First-principles data

1. rhombohedral ordered Zr0.5Ti0.5PtSi (space group R3m, #160), neutral Si vacancy (10-fold site), 24 atoms per supercell, pure elements as reference: r2SCAN meta-GGA ΔE_f 3.80 eV
2. trigonal ordered Cs0.5K0.5CdP (space group P-3m1, #164): DFT (PBEsol) conduction-band effective mass 0.05 m₀
3. tetragonal RuLaGe (space group P4/nmm, #129): PBEsol+DMFT long-time d-shell moment in the paramagnet (maximum over sites) 0.076 μ_B, largest instantaneous d-electron local moment 1.480 μ_B, effective mass enhancement 1.056
4. CsYMnBr6 (space group P312), (11-20) surface, 7.0 Å film: DFT-LDA maximum atom-resolved spin moment 4.245 μ_B
5. trigonal Ga2In2N3As (space group P3m1, #156): SevenNet-0 (machine-learned potential) single-crystal elastic constant C44 24.81 GPa, ν_H 0.343, longitudinal sound velocity v_l (polycrystalline) 4.373 km s⁻¹, shear sound speed (polycrystalline) 2.138 km s⁻¹, elastic Debye temperature θ_D 279.2 K
6. tetragonal Al3Ni12VZr14 (space group P4/m, #83): r2SCAN meta-GGA average DOS within approximately ±0.4 eV of the Fermi level 0.737 states/eV per atom, spin polarization P close to the Fermi level 1.43 %, maximum atom-resolved spin moment 2.382 μ_B
7. rhombohedral GaTiO3 (space group R3c, #161): HSE06 hybrid DFT maximum atom-resolved spin moment 0.887 μ_B
8. tetragonal RuBa2N2 (space group I4/mmm, #139), neutral Ru vacancy, 25 atoms per supercell, pure elements as reference: DFT (PBEsol) ΔE_f 1.27 eV
9. monoclinic CuY6Se3S2 (space group C2/m, #12), P-for-S substitution, site fraction 1/8: DFT (PBEsol) substitution energy 0.80 eV
10. orthorhombic GaPd4La2As3 (space group C222, #21), In-for-Pd substitution (site 3 of 3), site fraction 1/12: r2SCAN meta-GGA cell parameter a 6.188 Å, b-axis lattice constant 6.193 Å, c-axis length 10.42 Å, doped-site bond distance d_avg, averaged over the 5 nearest neighbours 2.726 Å, ΔV/V (per-atom volumes) 2.250 %
11. cubic PdKCsH6 (space group F-43m, #216): WC Voigt–Reuss–Hill shear modulus 5.37 GPa, Young's modulus (Voigt–Reuss–Hill average) 14.34 GPa, ω_max(Γ) of the simulation cell 1951 cm⁻¹, ν_H 0.334, longitudinal sound velocity v_l (polycrystalline) 2.673 km s⁻¹, shear sound speed (polycrystalline) 1.336 km s⁻¹
12. rhombohedral Sn4Ti6Hf (space group R-3m, #166), (10-11) surface, 4.8 Å thick film: HSE06 hybrid DFT theoretical electronic band gap 0.00 eV
13. cubic YPo (space group Fm-3m, #225): HSE06 hybrid DFT theoretical electronic band gap 0.00 eV
14. monoclinic TiGeN2O (space group Cc, #9), (010) surface, 6.0 Å thick film: HISS theoretical electronic band gap 3.79 eV
15. orthorhombic BiSbS2I2 (space group Pmn2_1, #31): r2SCAN+D3(BJ) conduction-band effective mass 0.36 m₀
16. rhombohedral InZnAsSe (space group R3m, #160), (11-20) surface, 12.5 Å thick film: r2SCAN+SOC (remark: doubtful: it includes the strain energy of another functional's geometry) surface energy per unit area 0.45 J m⁻²